Simulation summary

HSE12 predicts that a (110) thin film of Fe4IrAl5 (~8 Å thick, outermost Al replaced by Ga) has a net magnetic moment of 1.03 μB/atom.
LDA predicts that a neutral Sn interstitial in BaSn2O3 (space group C2) (36-atom cell) has a calculated widest gap near the Fermi level of 0.575 eV and a calculated gap between filled and empty levels of 0.312 eV.